At the B3LYP-D4/C-PCM level, the fifth intermediate in the aqueous cleavage of the Si-N bond of SiH(NH2)2-NHSiH3 (a cluster model of hydrogen-rich nitride or polysilazane) by water (helped by H3PO4) (3 further explicit waters, etchant at 1 mol/L, associative path; at this point: adduct) shows a Si-N distance (bond to the leaving group) of 1.748 Å, a Si-O distance (new bond) of 1.649 Å and an angle between the new bond and the bond to the leaving group of 119 degrees.
At the B3LYP-D4/C-PCM level, the first intermediate in the aqueous cleavage of the Si-N bond of Si(CH3)2(NH2)-NHSiH3 (a cluster model of SiCN) by HF with H3O⁺ (3 further explicit waters, etchant at 1 mol/L, its parts already together, associative path; at this point: adduct) shows a Si-N distance (bond to the leaving group) of 1.789 Å, a Si-F distance (new bond) of 1.787 Å and an angle between the new bond and the bond to the leaving group of 87 degrees.
According to ωB97X-D3(BJ), the gas-phase reaction Si(CH3)3(N(CH3)2) + SiCl(OSiH3)3 → SiCl(CH3)3 + Si(OSiH3)3(N(CH3)2) (second reactant: a molecular model of a chloride; surface modeled: silica) has a Si-N distance (reacting bond in the first reactant) of 1.74 Å, a Si-N Mayer bond order (reacting bond in the first reactant) of 1.07, a Hirshfeld charge on the Si in the first reactant of 0.41 e, a Si-Cl distance (reacting bond in the second reactant) of 2.06 Å, a Si-Cl Mayer bond order (reacting bond in the second reactant) of 1.12 and a Hirshfeld charge on the Si at the reaction site in the second reactant of 0.57 e.
At the B3LYP-D4/C-PCM level, the second transition state in the aqueous cleavage of the Si-N bond of Si(OH)3-NHSi(OH)3 (a cluster model of silicon nitride) by water (helped by H3PO4) (3 further explicit waters, etchant at 1 mol/L, associative path; at this point: Si-N breaks and H transfer) (remark: a structure keeps a stray imaginary mode) shows a Si-N distance (bond to the leaving group) of 2.482 Å and a magnitude of the imaginary frequency of 157 cm-1.
According to B3LYP-D4/C-PCM, the second saddle point along the reaction path for Si–N bond rupture by HF in water-solvated Si(OH)3-N(CH3)2 (cluster model for SiCN) (3 further explicit waters, etchant at 1 mol/L, associative path; at this point: Si-N breaks and H transfer) has a Si-N distance (bond to the leaving group) of 2.822 Å and a magnitude of the imaginary frequency of 74 cm-1.
According to ωB97X-D3(BJ), the gas-phase reaction Ru(C2H5)Cp(CO)2 + cyclo[NHSiH2NHSiH2] → Ru(NHSiH2NHSiH2CH2CH3)Cp(CO)2 (second reactant: a molecular model of a silazane ring of two Si; surface modeled: silicon nitride) (remark: a structure keeps a stray imaginary mode) has a Si-N distance (reacting bond in the second reactant) of 1.73 Å, a Si-N Mayer bond order (reacting bond in the second reactant) of 1.05 and a Hirshfeld charge on the Si at the reaction site in the second reactant of 0.42 e.
At the B3LYP-D4/C-PCM level, the third transition state in the aqueous cleavage of the Si-N bond of Si(NH2)2F-NHSiH3 (a cluster model of silicon nitride) by water (6 further explicit waters, in pure water, associative path; at this point: 2 H transfers) shows a Si-N distance (bond to the leaving group) of 1.720 Å and a magnitude of the imaginary frequency of 488 cm-1.
According to B3LYP-D4/C-PCM, the first intermediate in the aqueous cleavage of the Si-N bond of Si(NHSiH3)2F-NHSiH3 (a cluster model of silicon nitride) by HF with acetic acid (3 further explicit waters, etchant at 1 mol/L, its parts already together, associative path; at this point: adduct) has a Si-N distance (bond to the leaving group) of 1.733 Å.
At the B3LYP-D4/C-PCM level, aqueous Si(NH2)F2-N(SiH3)2 (before any attack on the bond shown by the dash) shows a Si-N distance (bond to the leaving group) of 1.698 Å.
At the B3LYP-D4/C-PCM level, the second intermediate in the aqueous cleavage of the Si-N bond of SiH2(NH2)-NHSiH3 (a cluster model of hydrogen-rich nitride or polysilazane) by H3PO4 (3 further explicit waters, etchant at 1 mol/L, associative path; at this point: adduct) shows a Si-N distance (bond to the leaving group) of 2.007 Å, a Si-O distance (new bond) of 1.667 Å and an angle between the new bond and the bond to the leaving group of 90 degrees.
According to B3LYP-D4/C-PCM, the second intermediate for Si-N bond breaking in silicon nitride wet etching (cluster model Si(NHSiH3)3-NH2, aqueous, H2O attack assisted by NH3) (3 further explicit waters, etchant at 1 mol/L, associative path; at this point: adduct) has a Si-N distance (bond to the leaving group) of 2.104 Å, a Si-O distance (new bond) of 1.678 Å and an angle between the new bond and the bond to the leaving group of 87 degrees.
At the B3LYP-D4/C-PCM level, the fourth transition state in the aqueous cleavage of the Si-N bond of Si(NH2)(OH)2-NH2 (a cluster model of silicon nitride) by water (3 further explicit waters, in pure water, associative path; at this point: Si-N breaks) shows a Si-N distance (bond to the leaving group) of 2.511 Å and a magnitude of the imaginary frequency of 148 cm-1.
At the B3LYP-D4/C-PCM level, the fifth intermediate in the aqueous cleavage of the Si-N bond of Si(NH2)2(OH)-NHSiH3 (a cluster model of silicon nitride) by water (helped by H2PO4⁻) (3 further explicit waters, etchant at 1 mol/L, associative path; at this point: adduct) shows a Si-N distance (bond to the leaving group) of 1.728 Å.
At the B3LYP-D4/C-PCM level, the second transition state in the aqueous cleavage of the Si-N bond of Si(OSiH3)(NH2)2-NHSiH3 (a cluster model of silicon oxynitride) by OH⁻ (3 further explicit waters, etchant at 1 mol/L, associative path; at this point: H transfer) shows a Si-N distance (bond to the leaving group) of 1.962 Å and a magnitude of the imaginary frequency of 913 cm-1.
At the B3LYP-D4/C-PCM level, the second saddle point on the pathway for aqueous-phase Si–N cleavage by HF in a Si(OH)3–NHSiH3 cluster representing silicon nitride (3 further explicit waters, etchant at 1 mol/L, associative path; at this point: Si-N breaks) shows a Si-N distance (bond to the leaving group) of 2.403 Å and a magnitude of the imaginary frequency of 158 cm-1.
According to B3LYP-D4/C-PCM, the first transition state in the aqueous cleavage of the Si-N bond of Si(NHSiH3)2(OH)-NHSiH3 (a cluster model of silicon nitride) by HF2⁻ with NH4⁺ (3 further explicit waters, etchant at 1 mol/L, its parts already together, associative path; at this point: Si-F forms) has a Si-N distance (bond to the leaving group) of 1.841 Å, a magnitude of the imaginary frequency of 138 cm-1, a Si-F distance (forming bond) of 2.243 Å and an angle between the forming bond and the bond to the leaving group of 77 degrees.